compound & case & method & remark & result \\
\hline
amorphous HfO2 film surface with an areal OH density of 6.7/nm² & reaction O-[C2H6ClSi]* + Hf(NMe2)4 → O-Hf(NMe2)3* + [C2H6ClSi]NMe2 (Hf(NMe2)4 = tetrakis(dimethylamido)hafnium) at a full inhibitor layer of dichlorodimethylsilane (bound by SiMe2Cl2 + H* → SiC2H6Cl* + HCl; 3.3 per nm²), 1.19 nm² of surface per supercell & ωB97M-V//r²SCAN+rVV10 & not checked against measurements; a higher saddle may lie on the way; an unconfirmed saddle; one patch of a glass that a learned potential made & transition-state energy (relative to the separated reactants) 0.79 eV; activation barrier (from the adsorbed state) 1.71 eV \\
clean (110) facet of W & reaction Hf(NMe2)4 → C8H23HfN4* + H* (by C-H scission; Hf(NMe2)4 = tetrakis(dimethylamido)hafnium) at a full inhibitor layer of tris(dimethylamino)(methyl)silane (bound by SiMe(NMe2)3 → SiC5H15N2* + C2H6N*; 1.3 per nm²), 1.48 nm² of surface per supercell & rev-vdW-DF2//r²SCAN+rVV10 & not checked against measurements; an unconfirmed saddle; the inhibitors move aside, over an unknown barrier & transition-state energy (relative to the separated reactants) 1.07 eV; activation barrier (from the adsorbed state) 1.86 eV; shift of the transition-state energy by the inhibitor (inhibited less uninhibited surface, each at its best site) 4.11 eV \\